Calculated properties

Rb4U3Se10 (I4/mmm) was studied in r²SCAN+rVV10, where its states at Fermi level with spin-orbit coupling equals 0.69 per eV per atom.
Within r²SCAN+U, K2TlNiF6 (R-3) is found to have a field gradient Vzz (Ni) of 0.36 ×10²¹ V/m², a field gradient's asymmetry (Ni) of 0.01, a quadrupole coupling size (Ni) of 1.41 MHz and a highest NQR line (Ni) of 0.705 MHz.
Co3CrS4 (P-43m, cubic) was studied in r2SCAN meta-GGA, where its magnetic moment equals 0.0 μB/atom.
Ca2ErPaSb4 (P2/m, monoclinic) was studied in r²SCAN+rVV10 (remark: 4f levels left out), where its energy above hull equals 7 meV/atom, its density equals 6.55 g/cm³ and its formation energy with spin-orbit coupling equals -1.094 eV/atom.